Computed values

Q: What does r²SCAN give for F_i in a-InGaZnO₄ (quench rate 270 K/ps) (q = -1, fluoride, d(F–Ga) = 2.06 Å, d(F–In) = 2.21 Å) (remark: a learned potential made the glass)?
A: The highest defect-mode frequency in the harmonic, fixed-host approximation is 337 cm⁻¹ and the q_Bader of that F is -0.81 e.